Calculated properties

Crystal  Space group  Functional  Bulk modulus [GPa]
MgInAlSnSb4  I-4  DFT (r2SCAN)  45
Ga2Sn2O7  I4/m  DFT (r2SCAN)  167